DFT results

The recoil ejection of HfF from the surface of fluorinated (-111) facet of m-HfO2 carrying 18.3 F per nm² (outward normal recoil direction for the entire HfF unit, held by 3 Hf-O and 4 Hf-F bonds to the surface, Hf 1.78 Å below the uppermost atom, 1.31 nm² slab at 0 K) was studied in r²SCAN, where its mean Bader charge on the bonded O neighbors before the kick equals -1.28 e.
An O atom (in C2H6O2Sb; bonded to H and Sb; accepting an H bond from O, donating an H bond to O) of the adsorbed product of the step O-Sb(OEt)2* + H2O → O-Sb(OH)(OEt)* + EtOH (earlier: Sb(OEt)3 binds at O-H and loses OEt as EtOH) on α-cristobalite SiO2(101) with 4.9 single silanols per nm² (coverage 0.61 per nm²) was studied in r²SCAN on r²SCAN+rVV10 geometries (remark: the product may have lower forms), where its ground-state q_Bader(O) equals -1.28 e.